Computed values

optB88-vdW predicts that a neutral selenium vacancy defect (VSe) (next to 3 Mo) in hexagonal Mo$_{3}$NbS$_{4}$Se$_{4}$ (P$\bar{6}$m2, no. 187) (36-site supercell) has a density of states N(E) averaged over approximately E$_{F}$ ± 0.4 eV of 0.308 states/eV per atom.
DFT-PBEsol gives Co substituting for Fe (14-fold site) in Fe4Al3B2 (P4/mmm) (1 in 16) a density of states N(E) averaged over approximately E$_{F}$ ± 0.4 eV of 0.515 states/eV per atom.
rMS-RPBEl gives a neutral Ge-on-B antisite in Nb2BGe (P63/mmc) (32-atom cell) (remark: doubtful) a density of states N(E) averaged over approximately E$_{F}$ ± 0.4 eV of 0.449 states/eV per atom.
mBEEF gives triclinic Al$_{7}$Ag$_{4}$ (P1, no. 1) a density of states N(E) averaged over approximately E$_{F}$ ± 0.4 eV of 0.297 states/eV per atom.
r2SCAN+SOC gives Ni substituting for Zn (8-fold site) in Ca2Zn3Ga4Sn (C222) (1 in 9) a density of states N(E) averaged over approximately E$_{F}$ ± 0.4 eV of 0.264 states/eV per atom.
hybrid DFT (HSE06) gives neutral interstitial scandium (Sc$_\text{i}$) in cubic Sn$_{2}$Sc$_{6}$N (Fm$\bar{3}$m, no. 225) (36-site supercell) a density of states N(E) averaged over approximately E$_{F}$ ± 0.4 eV of 0.742 states/eV per atom.
rev-vdW-DF2 predicts that a neutral germanium vacancy defect (VGe) (site 6 of 7) in tetragonal Ge$_{13}$C (I$\bar{4}$m2, no. 119) (28-site supercell) has a density of states N(E) averaged over approximately E$_{F}$ ± 0.4 eV of 0.218 states/eV per atom.
WC predicts that tetragonal ordered Zr$_{0.25}$Ti$_{0.75}$PtPd$_{2}$ (I4/mmm, no. 139) (remark: doubtful: the average over energy may be far from the value at the Fermi level itself, and can even change the other way) has a density of states N(E) averaged over approximately E$_{F}$ ± 0.4 eV of 0.638 states/eV per atom.
DFT (r2SCAN) gives HfPdIn (P31m) a density of states N(E) averaged over approximately E$_{F}$ ± 0.4 eV of 0.431 states/eV per atom.
DFT (r2SCAN) gives a neutral niobium vacancy defect (VNb) in rhombohedral Nb$_{2}$CSb (R$\bar{3}$m, no. 166) (28-site supercell) a density of states N(E) averaged over approximately E$_{F}$ ± 0.4 eV of 0.523 states/eV per atom.
r2SCAN+D3(BJ) gives a neutral niobium vacancy defect (VNb) in monoclinic WNb$_{2}$S$_{5}$Se (Cm, no. 8) (36-site supercell) a density of states N(E) averaged over approximately E$_{F}$ ± 0.4 eV of 0.527 states/eV per atom.
DFT-PBEsol predicts that Zr3O (P-31c) has a density of states N(E) averaged over approximately E$_{F}$ ± 0.4 eV of 0.581 states/eV per atom.
DFT-PBEsol gives a neutral palladium vacancy defect (VPd) in trigonal Pd$_{2}$RhY$_{3}$Mg$_{3}$ (P31m, no. 157) (27-site supercell) a density of states N(E) averaged over approximately E$_{F}$ ± 0.4 eV of 0.743 states/eV per atom.
DFT (r2SCAN) predicts that monoclinic MoTaSiC$_{3}$ (Cm, no. 8) has a density of states N(E) averaged over approximately E$_{F}$ ± 0.4 eV of 0.452 states/eV per atom, a Hill shear modulus of 86.42 GPa, a VRH-averaged elastic modulus E of 229.6 GPa, a polycrystalline Poisson's ratio ν (Hill average) of 0.328, a longitudinal wave speed c$_{L}$ in a polycrystal of 6.660 km s⁻¹ and a transverse acoustic velocity v$_{T}$ in polycrystalline form of 3.369 km s⁻¹.
DFT-PBEsol gives hexagonal ordered Sn$_{0.5}$Ge$_{0.5}$ (P6$_{3}$/mmc, no. 194) a density of states N(E) averaged over approximately E$_{F}$ ± 0.4 eV of 0.081 states/eV per atom.
rev-vdW-DF2 gives tetragonal Zn$_{2}$Pt$_{2}$La (P4/mmm, no. 123) a density of states N(E) averaged over approximately E$_{F}$ ± 0.4 eV of 0.461 states/eV per atom.
r2SCAN+SOC predicts that an indium atom occupying a germanium lattice site (InGe) in tetragonal ordered Pt$_{2}$Ge$_{0.5}$Si$_{0.5}$ (P4/mmm, no. 123) (on 1 of 4 sublattice sites) has a density of states N(E) averaged over approximately E$_{F}$ ± 0.4 eV of 0.285 states/eV per atom.
DFT (r2SCAN) gives a copper atom occupying a silicon lattice site (CuSi) in hexagonal BaSi$_{2}$ (P6/mmm, no. 191) (on 1 of 24 sublattice sites) (remark: doubtful: the cells may differ in a second way, such as a distortion that only some of them made, so their differences needn't come from the stated change) a density of states N(E) averaged over approximately E$_{F}$ ± 0.4 eV of 0.438 states/eV per atom.
r2SCAN+SOC gives tetragonal In$_{12}$La$_{3}$Mg (P4/mmm, no. 123) a density of states N(E) averaged over approximately E$_{F}$ ± 0.4 eV of 0.408 states/eV per atom.
DFT (r2SCAN) gives tetragonal SnTiSc$_{2}$N (P4/mmm, no. 123) a density of states N(E) averaged over approximately E$_{F}$ ± 0.4 eV of 0.786 states/eV per atom.
DFT (r2SCAN) predicts that a gallium atom occupying an aluminum lattice site (GaAl) in tetragonal BiAlLa$_{6}$ (P4/mmm, no. 123) (on 1 of 4 sublattice sites) has a density of states N(E) averaged over approximately E$_{F}$ ± 0.4 eV of 1.179 states/eV per atom.
r2SCAN+SOC gives a neutral silicon vacancy defect (VSi) in trigonal Ga$_{3}$NiSc$_{3}$Si$_{2}$ (P31m, no. 157) (27-site supercell) a density of states N(E) averaged over approximately E$_{F}$ ± 0.4 eV of 0.410 states/eV per atom.
rMS-RPBEl predicts that a neutral silicon vacancy defect (VSi) in tetragonal Nb$_{2}$ScSi$_{2}$ (P4/mbm, no. 127) (30-site supercell) has a density of states N(E) averaged over approximately E$_{F}$ ± 0.4 eV of 0.660 states/eV per atom.
DFT (r2SCAN) gives hexagonal PbCuSc (P$\bar{6}$2m, no. 189) a density of states N(E) averaged over approximately E$_{F}$ ± 0.4 eV of 0.245 states/eV per atom.